{"formula": "La(CN2)F", "sg": "Cmcm", "case": "point defect V(La)", "xc": "r2SCAN with HSE06 band edges", "remark": "further charges may be stable", "0–0 transition energy for electron capture starting from charge state -2 [eV]": 2.72, "Franck–Condon shift for electron capture at charge -2 [eV]": 0.83, "average phonon energy ⟨ħω⟩ for electron trapping at a defect of charge -2 [meV]": 54, "lower bound on the electron–phonon coupling strength (Huang–Rhys S) for electron capture at defect charge -2": 15.4, "classical CC-diagram barrier to nonradiative electron trapping by a defect of charge -2 [eV]": 1.07, "PL peak position for radiative electron capture by the -2 charge state [eV]": 1.89}
{"formula": "Ag2Ga2TeS3", "sg": "C2", "case": "Co on Ga's site, in the growth that favours it most", "xc": "r2SCAN with HSE06 band edges", "formation energy ΔEf with the Fermi level at the center of the bandgap [eV]": 0.56}
{"formula": "BaMg3(CO3)4", "sg": "R32", "case": "Ba on Mg's site", "xc": "r2SCAN with HSE06 band edges", "remark": "further charges may be stable", "0–0 transition energy for electron capture starting from charge state +1 [eV]": 5.45, "Franck–Condon shift for electron capture at charge +1 [eV]": 1.53, "average phonon energy ⟨ħω⟩ for electron trapping at a defect of charge +1 [meV]": 93, "classical CC-diagram barrier to nonradiative electron trapping by a defect of charge +1 [eV]": 2.51, "PL peak position for radiative electron capture by the +1 charge state [eV]": 3.92, "emission linewidth at 300 K for electron capture by the +1 charge state [eV]": 0.91}
{"formula": "β-silicon nitride", "case": "(B(Si) + Hf(Si)) complex", "xc": "DFT-r2SCAN", "remark": "some electrons of B_Si–Hf_Si(-2) may be the host's own", "Eb (energy cost of separating the pair) for B(Si)′ + Hf(Si)′ ⇌ (B(Si)–Hf(Si))′′ [eV]": -0.04}
{"formula": "La3Ga4Al2 intermetallic", "sg": "C2/m", "case": "(100) facet, a half-occupied layer of La termination above Ga", "xc": "DFT-r2SCAN", "surface energy [J/m²]": 1.2}
{"formula": "rubidium neodymium tungsten oxide RbNdW2O8", "sg": "C2/c", "case": "(20-1) facet, O (out of 3 O) termination above 2 O (out of 3 O), W, O, RbNd, O, W, 3 O, 3 O and W", "xc": "DFT-r2SCAN", "Δz of surface O (positive away from the slab center) [Å]": -0.26}
{"formula": "indium tantalum fluoride InTaF6", "sg": "Fm-3m", "case": "(100) facet, F termination above InTaF4, from the bulk band edges", "xc": "DFT-r2SCAN", "ionisation energy [eV]": 7.3}
{"formula": "hocartite (Ag2FeSnS4)", "case": "(110) facet, Ag2S2 termination above FeSnS2, from the bulk band edges", "xc": "DFT-r2SCAN", "EA [eV]": 5.1}
{"formula": "Y5Mg4Al intermetallic", "sg": "P4/mmm", "case": "(001) facet, Mg termination above Y, Mg, Y, Mg, Y and Al and, on the other side, Y termination above Mg, Y and Al", "xc": "DFT-r2SCAN", "surface energy γ̄ (mean of top and bottom surfaces) [J/m²]": 1.01, "mean direction-averaged surface stress (tensile positive) [N/m]": 1.5}
{"formula": "strontium stannate (SrSnO3)", "sg": "Imma", "case": "point defect V(O), at (x, y, z) = (0.25, 0.04, 0.25), Wyckoff 8g", "xc": "DD-RSH-CAM", "remark": "further charges may be stable; The perfect crystal gains by a distortion that a defect or a carrier set off in another calculation, so it is probably unstable at 0 K, and these numbers are for the undistorted form", "300 K emission peak width (FWHM) for capture of a VBM hole by the +1 charge state [eV]": 0.62}
{"formula": "hafnium aluminum nitride Hf2AlN", "sg": "R-3m", "case": "(10-14) facet, Hf termination above AlN", "xc": "DFT-r2SCAN", "mean in-plane tensile surface stress [N/m]": 3.7}
{"formula": "stannite Ag2CdGeSe4", "xc": "r2SCAN+rVV10", "atomic volume [Å^3/atom]": 26}